{"compound": "LaHBr2", "space_group": "R3m", "method": "SCAN", "calculated E_gap [eV]": 4.33}
{"compound": "SnP", "space_group": "R3m", "method": "r2SCAN+rVV10", "N(E) within ~0.2 eV of E_F [states/eV per atom]": 0.042}
{"compound": "La2CoAg3Si4", "space_group": "C222", "method": "DFT-PBEsol", "remark": "not the ground state", "N(E) within ~0.4 eV of E_F [states/eV per atom]": 0.511, "spin polarization near the Fermi level [%]": -22.50, "polycrystalline shear modulus in the Voigt-Reuss-Hill approximation [GPa]": 58.00, "Young's modulus (Voigt–Reuss–Hill average) [GPa]": 148.7, "maximum zone-centre vibrational frequency of the computational cell [cm⁻¹]": 381.4, "maximum local spin moment [Bohr magnetons]": 0.678}
{"compound": "NaBeAs", "space_group": "P-6m2", "method": "DFT-PBEsol", "incompressibility [GPa]": 46}
{"compound": "TiV2Cu", "space_group": "F-43m", "method": "DFT-PBEsol", "softest optical mode frequency at q = 0 (negative if unstable) [cm⁻¹]": 210.3, "electron-phonon coupling constant λ": 0.440, "electron MFP at room temperature [nm]": 2.842}
{"compound": "Ta9Sn2Pb", "space_group": "C2/m", "system": "(100) in-plane biaxial strain of -3.6%", "method": "vdW-DF-C09", "N(E) within ~0.4 eV of E_F [states/eV per atom]": 0.956, "E_strained − E_unstrained [meV per atom]": 24.51, "average in-plane stress (σ_xx + σ_yy)/2 (tensile > 0) [GPa]": -2.941}
{"compound": "YFe2GeSi", "space_group": "I4mm", "method": "HSE12s", "remark": "doubtful: the cell isn't fully relaxed", "calculated E_gap [eV]": 0.00}
{"compound": "Cs2K2ZnAs2", "space_group": "R-3m", "method": "DFT-HSE06", "volume [Å³/atom]": 41.8}